Calculated properties

Compound	Case	Theory	Remark	¹⁷⁷Hf A-tensor eigenvalue of smallest magnitude [MHz]	¹⁷⁷Hf HFC principal value A_ii (second largest in magnitude) [MHz]	Largest-magnitude principal value of the ¹⁷⁷Hf hyperfine tensor [MHz]
monoclinic HfO2	Mg_Hf–V_O pair, charge -1, spin 1/2, on the O site with 3 Hf at a mean 2.08 Å, about C1 symmetry, nucleus: Hf with 7 O at 2.05 to 2.25 Å, 3.38 Å from the atom with the most spin	HSE06	hardly checked against measurements for such a metal; the orbital term is left out, and may be large; the isotropic part lacks core polarization	19.3	20.1	21.2